Simulation summary

r2SCAN+rVV10 gives Ir on Bi's site in BiSbTe3 (P2/m) (an ordered alloy) a Bader charge of the Ir atom (defect charge 0) of -0.21 e. HISS gives the P_Ge-V_Si associate in zinc-blende GeSi (F4̄3m) (an ordered alloy, net spin 2 μB at charge -1 and 1 μB at charge -2) (remark: the spin is unsure) a mass-weighted displacement ΔQ between the charge states (-1/-2) of 2.68 amu^½ Å and a largest displacement of an atom between the charge states (-1/-2) of 0.15 Å. rev-vdW-DF2 gives AlClI₂(ads) → AlI₂(ads) + Cl(ads) on Al-terminated Ni₂Al₃(101̄1) (remark: this method puts whole depositions too far uphill) a reaction energy (each species adsorbed separately) of 0.08 eV. r2SCAN gives silicon dangling bond with two Si neighbors and one O neighbor, near the interface between Si(001) and HfSiO₄ (0.7 Å into the Si from interface 1, the upper (001) face of Si against HfSiO4, total charge +1, reaction: Si-H → bare Si + H in a nearby bond) (remark: one path at one site in one model; only H's modes are counted; the same calculation in HSE06 missed its lab check) a zero-point correction to the forward barrier (with hydrogen) of -0.069 eV, a zero-point correction to the forward barrier (with deuterium) of -0.049 eV, a zero-point correction to the reverse barrier (with hydrogen) of -0.062 eV, a zero-point correction to the reverse barrier (with deuterium) of -0.044 eV, a zero-point correction to the reaction energy (with hydrogen) of -0.007 eV and a zero-point correction to the reaction energy (with deuterium) of -0.005 eV. rev-vdW-DF2 predicts that the band of the Si-H stretch of SiH bonded to three Si (the higher in wavenumber of 2 such; one mode per cell) at the reacting site after the step SiH3CH3(g) → SiH3* + CH3* (at two bonded surface atoms (bare Si and bare Si)) on otherwise hydrogen-terminated Si(110) surface (1.3 nm² cell) (remark: the product may have lower forms) has a harmonic wavenumber of 2105 cm-1. r2SCAN with semicore states predicts that an O atom (bonded to 1 In, 1 Ga and 2 Zn at 1.90 to 2.25 Å) in a-In–Ga–Zn–O with cation ratio In:Ga:Zn = 1:1:4 (defect-free, quenched sample 6) (remark: such values missed their lab check; a learned potential made the glass) has a quadrupole coupling C_Q of ¹⁷O of 3.01 MHz. optB88-vdW//rev-vdW-DF2 gives the surface reaction AlH₃Cl_ads → AlH₂Cl_ads + H_ads on single-crystal Mo(110) (remark: the same calculation in rev-vdW-DF2 missed its lab check; a bond is so stretched that an adsorbate may be little more than its pieces; the path may not begin at the reactant's pose; no saddle was found on the path) an energy of the proposed path's top above the adsorbed reactant of 0.03 eV. HSE06 gives interstitial chlorine in low-density amorphous InGaZnO₄ (5.24 g/cm³) (mean over sites) (remark: a learned potential made the glass; not checked against measurements; a lower hop is often missed; one hop doesn't show how mobile it is) a lowest single-hop barrier (charge -1, Cl moves to another place) of 0.64 eV. PBEsol gives the non-polar Pbcn phase of HfO₂ with 3.12% of the cations replaced by Ba and 3.12% by Mo (stress-free, one quasi-random Hf30BaMoO64 cell) (remark: not checked against measurements) a calculated band gap (counting any defect levels) of 2.20 eV. rev-vdW-DF2 predicts that the reaction SiH2I2* → SiH2I* + I* on Si-terminated TaSi2(10-12) precovered with 7.9 Br per nm² (1.53 nm² cell) (remark: this method missed its lab check on clean surfaces' barriers; the layer has a lower arrangement that the search missed; the surface itself rearranges; the layer rearranges into a higher form than its reference, and a lower one may exist; may include a further rebuilding of the surface; only an estimate, as no saddle converged; it binds differently on the clean surface) has an energy of the transition state less that on the clean surface, both relative to the gas of 3.09 eV. r2SCAN+rVV10 with HSE06 band edges gives Cᵢ in AlGaSb₂ (P4̄m2) (an ordered alloy) (remark: a charge may not be stable; a lower state may be missing; spin-orbit coupling matters here, and is left out) a transition level above valence band (-1/-2) of 0.97 eV and a transition level below conduction band (-1/-2) of 0.12 eV. PBEsol on r2SCAN+rVV10 geometries gives SrZrO₃ perovskite with combined Bi_Sr and K_Sr substitution (1 and 1 per 8 f.u.) (lowest arrangement found, stress-free, space group P1, pseudocubic axes a ≤ b ≤ c) (remark: not checked against measurements; functionals give different space groups) a mean Born effective charge of K along a of 1.26 e, a mean Born effective charge of K along b of 1.19 e, a mean Born effective charge of K along c of 1.14 e, a mean Born effective charge of Zr along a of 5.93 e, a mean Born effective charge of Zr along b of 5.86 e and a mean Born effective charge of Zr along c of 5.92 e. r2SCAN on HSE06 geometries predicts that Tc_Mg in MgO (charge +1, spin 1, about D4h symmetry, nucleus: Tc with 6 O at 2.05 to 2.12 Å, part of the defect and with the most spin) (remark: transition-metal guests' couplings missed their lab check; the orbital term is left out, and may be large) has an isotropic ⁹⁹Tc hyperfine coupling a of -363 MHz and an axial ⁹⁹Tc hyperfine coupling b (A∥ = a + 2b) of 64.9 MHz. rev-vdW-DF2 predicts that solid Ni(C8H16N3S2)2 (C8H16N3S2 has SMILES CCN(CC)C([S-])=NC(=S)N(C)C) (molecular crystal, space group P21/c, 2 formula units per primitive cell) (remark: this method missed its lab check on differences between like compounds; melting and decomposition are ignored; this method overstates metal-organics' vapor pressures, on average over tenfold; a very soft mode may overstate the entropy and pressure; this functional's sublimation energies depend on the pseudopotentials) has a log10 of the vapor pressure in Pa (25 °C) of -16.6, a log10 of the vapor pressure in Pa (275 °C) of 0.8, a log10 of the vapor pressure in Pa (325 °C) of 2.5, a log10 of the vapor pressure in Pa (375 °C) of 3.9 and a sublimation temperature at a vapor pressure of 1 Torr of 587 K. HSE06 on r2SCAN geometries gives an O atom (bonded to 4 In; 2.99 Å from the defect) at an O vacancy holding one H (charge -1; as H on metal; the missing O was bonded to 2 In and 2 Zn; nearest metals Zn at 2.0 Å, In at 2.0 Å, Zn at 2.2 Å, In at 2.4 Å and Zn at 3.1 Å) in a-In–Ga–Zn–O with cation ratio In:Ga:Zn = 5:1:6 (remark: such values missed their lab check; a learned potential made the glass; it may ionize in a larger cell; metals trap two of the electrons, and in HSE06 such forms are almost never as stable as charge +1) a quadrupole coupling C_Q of ¹⁷O of -4.09 MHz. r2SCAN+rVV10 gives the reaction Ca-O + HF → Ca-F + H-O of one molecule with one Ca-O bond in amorphous CaMgSi₂O₆ network (at one 2.36 Å bond picked as typical, with the attacked Ca bonded to 6 O, and the leaving O to 1 Si, 1 Mg and 1 Ca at angles of 104° and 129° to the bond) (remark: barely checked against measurements; a learned potential made the glass; other bonds change too; probably about 0.2 eV too low, to judge by coupled cluster on molecules; the search is unsure in glasses with a metal; the attacked bond doesn't fully break) a transition-state energy (relative to the free gas and the empty glass) of 0.11 eV and an activation barrier (from the molecule's lowest state beside the bond) of 0.80 eV. G0W0@ωB97X-D3(BJ)//ωB97X-D3(BJ) gives gaseous AuI2 (name: gold diiodide) (remark: not checked against measurements) a binding energy of occupied level 13 (counted from the highest, with levels of like energy grouped) of 14.0 eV, a binding energy of occupied level 14 (counted from the highest, with levels of like energy grouped) of 20.9 eV and a binding energy of occupied level 15 (counted from the highest, with levels of like energy grouped) of 21.5 eV. r2SCAN gives Ag_Ti in tetragonal O₃SrTi (charge +1) (remark: such values missed their lab check, which had only other elements; metastable, as the same atoms form a lower defect) an initial-state Sr 3d binding-energy shift from the perfect crystal (mean over 8 atoms 3.4 Å from the defect's centre) of -0.04 eV and an initial-state Ti 2p binding-energy shift from the perfect crystal (one atom 4.0 Å from the defect's centre) of 0.06 eV. transition-state theory on rev-vdW-DF2//r2SCAN+rVV10 predicts that the etch step (*O)2SiF2 + Cl2(g) → (*O)SiClF2 + *OCl (Cl2 breaking the Si-O back bond) on non-crystalline SiO₂ with 4.1 F atoms per square nanometre (at a site where one Si atom starts bonded to F at 1.56, F at 1.58, O at 1.60, O at 1.61 Å, 1.45 nm² cell) (remark: r2SCAN+rVV10 missed its lab check on barriers; a lower path may exist; one patch of a glass that a learned potential made; one site of one small amorphous model; the surface is metastable, as it has a lower form) has a log10 of the rate of crossing the barrier in s⁻¹ (from the gas at 1 Torr, per free site, 25 °C) of -38.0, a log10 of the rate of crossing the barrier in s⁻¹ (from the gas at 1 Torr, per free site, 250 °C) of -20.6, a log10 of the rate of crossing the barrier in s⁻¹ (from the gas at 1 Torr, per free site, 600 °C) of -11.2, a log10 of the rate constant of crossing the barrier in s⁻¹ (from the adsorbed state, 25 °C) of -32.6, a log10 of the rate constant of crossing the barrier in s⁻¹ (from the adsorbed state, 250 °C) of -13.4 and a log10 of the rate constant of crossing the barrier in s⁻¹ (from the adsorbed state, 600 °C) of -3.2. HSE06 on r2SCAN geometries gives a Zn atom (bonded to 4 O; 3.62 Å from the defect) at interstitial H (charge +1; as a hydroxyl; nearest metals Ga at 2.4 Å, Ga at 2.5 Å, Zn at 2.8 Å, In at 3.4 Å and Zn at 3.5 Å) in amorphous In-Ga-Zn oxide (In:Ga:Zn = 1:3:6) (remark: such values missed their lab check; a learned potential made the glass) a quadrupole coupling C_Q of ⁶⁷Zn of -19.1 MHz. RPBE//rev-vdW-DF2 gives the reaction Rh(hfac)(CO)2* + O* → Rh(CO)2* + CF3C(O)2CHC(CF3)O* on Rh(111) precovered with 7.6 O per nm² (1.57 nm² cell, hfac: hexafluoroacetylacetonate) (remark: the layer rearranges into a higher form than its reference, and a lower one may exist; the layer has a lower arrangement that the search missed; the search may have missed a lower arrangement of the layer; the barrier may be too low, as DFT didn't follow the whole path; DFT didn't follow the whole path) an activation barrier from the separately adsorbed reactants of 2.95 eV. r2SCAN+rVV10//rev-vdW-DF2 predicts that the reaction Sc(Me-amd)Cp2* → Sc(Me-amd)(Cp)* + (Cp)* on Al/Sc-terminated Al3Sc(111) precovered with 2.5 CH3CH(CH2)CH3 per nm² (2.03 nm² cell, Me-amd: N,N'-dimethylacetamidinate) (remark: the same calculation in rev-vdW-DF2 missed its lab check on clean surfaces' barriers; the barrier may be far too high, as the path may not begin at the reactant's lowest pose; the barrier may be far too high, as the top wasn't joined to the reactant; any barrier to entering the layer is left out; no saddle, as the path falls straight to the products) has an energy of the proposed path's top relative to the gas-phase reactant of 0.04 eV. transition-state theory with Eckart tunneling on ωB97M-V//ωB97X-D3(BJ) predicts that the gas-phase oxidative addition Pt(CH2CHCH2)2 + H2O → PtH(CH2CHCH2)2(OH) (remark: this method missed its lab check on rates; part of the path wasn't followed, so the barrier may be higher; may be far slower at low pressure) has a log10 of the reaction probability per collision (100 °C, high-pressure limit) of -31.5, a log10 of the reaction probability per collision (200 °C, high-pressure limit) of -25.6, a log10 of the reaction probability per collision (300 °C, high-pressure limit) of -21.7 and a log10 of the reaction probability per collision (400 °C, high-pressure limit) of -19.0. harmonic transition-state theory on RPBE//rev-vdW-DF2 predicts that H loss from SiH₂Cl₂* to give SiHCl₂* and H* on the Si-terminated (101̄2) facet of NbSi₂ already carrying 5.2 I adatoms per nm² (1.53 nm² cell) (remark: the surface itself rearranges; the layer rearranges into a higher form than its reference, and a lower one may exist; the barrier may be far too high, as the top wasn't joined to the reactant; no saddle, as the path falls straight to the products; the reactant is unbound in this method, so this means little) has a log10 of the forward rate constant in s⁻¹ (200 °C) of 4.1, a log10 of the forward rate constant in s⁻¹ (300 °C) of 5.3 and a log10 of the forward rate constant in s⁻¹ (400 °C) of 6.2.